formula	system	functional	remark	electron work function [eV]	modification-induced work function change, ΔΦ [eV]
initially bare Rh(111), after adsorbing 16.1 S per nm²	0.75 nm² cell	r2SCAN+rVV10	a rebuilt layer, which a real surface needn't reach; r2SCAN+rVV10's magnetism here may be an artefact; this method missed its lab check on level shifts	5.20	-0.04